Calculations on the gas-phase dissociative ionization e⁻ + AlMe3(AsH3) → AlMe2(AsH3)⁺ + CH3 + 2 e⁻ with CCSD(T)//ωB97X-D3(BJ) (remark: not checked against measurements) yield a 0 K thermochemical threshold energy of 8.84 eV.
With B2GP-PLYP-D3(BJ)//ωB97X-D3(BJ), we obtain for the gas-phase dissociative electron attachment e⁻ + NClBr → NCl + Br⁻ (remark: not checked against measurements) a 0 K thermochemical threshold energy of -1.87 eV.
Calculations on the gas-phase dissociative electron attachment e⁻ + V(NH2)3 → V(NH2)2 + NH2⁻ with r2SCAN-D4//ωB97X-D3(BJ) (remark: not checked against measurements) yield a 0 K thermochemical threshold energy of 2.88 eV.
With CCSD(T)//ωB97X-D3(BJ), we obtain for the gas-phase dissociative ionization e⁻ + SO2F → SOF⁺ + O + 2 e⁻ (remark: not checked against measurements) a 0 K thermochemical threshold energy of 13.33 eV.
Calculations on the reaction Si(NH2)3(g) + e⁻ → Si(NH2)2(g) + NH2⁻(g) with ωB97M-V//ωB97X-D3(BJ) (remark: not checked against measurements) yield a 0 K thermochemical threshold energy of 1.60 eV.
With ωB97M-V//ωB97X-D3(BJ), we obtain for the gas-phase dissociative electron attachment e⁻ + LuCl2 → LuCl + Cl⁻ (remark: not checked against measurements) a 0 K thermochemical threshold energy of 0.75 eV.
Calculations on the reaction Al(OH2)(g) + e⁻ → Al(g) + H2O⁺(g) + 2e⁻ with CCSD(T)//ωB97X-D3(BJ) (remark: not checked against measurements; a structure keeps a stray imaginary mode; the neutral has a lower form) yield a 0 K thermochemical threshold energy of 12.85 eV.
With B2GP-PLYP-D3(BJ)//ωB97X-D3(BJ), we obtain for the gas-phase dissociative electron attachment e⁻ + BOI → BI⁻ + O (remark: not checked against measurements) a 0 K thermochemical threshold energy of 8.00 eV.